Calculated properties

Task: estimate the RPBE ΔSCF on r²SCAN+rVV10 geometries result for a Ge atom (in GeH3; bonded to 3 H, and to 3 Co of the surface) of the adsorbed product of the step GeH4 → GeH3* + H* on clean Co(0001) surface (adsorption density 1.19 nm⁻²) (remark: not checked against measurements; a 3p hole stands in for the 3d one; the product may have lower forms).
Answer: XPS chemical shift of Ge 3d5/2 vs. Ge bonded to 4 H in GeH₄(g) (adsorbate-free surface work function added) -2.80 eV

Task: estimate the all-electron r²SCAN ΔSCF on r²SCAN+rVV10 geometries result for a Ge atom (bonded to 2 Cl) of gaseous germanium dichloride (GeCl2) (isolated gas-phase molecule).
Answer: XPS chemical shift of Ge 3d5/2 vs. Ge bonded to 4 H in GeH₄(g) 1.61 eV